| Crystal | Case | Theory | Remark | sum of the two in-plane components of the infrared intensity per cell [km/mol] |
|---|---|---|---|---|
| α-cristobalite SiO$_2$(101) with a single-silanol density of 4.9 nm⁻² | band of the rock of CH3 bonded to Si (the highest in wavenumber of 3 such; 3 modes per cell) at the reacting site before the step O-SiMe3* + WF6 → O-WF5* + SiMe3F (earlier: SiMe3(NMe2) binds at O-H and loses NMe2 as HNMe2), 1.6 nm² cell | DFT (PBEsol) | not checked against measurements; rough, from few k-points | 390 |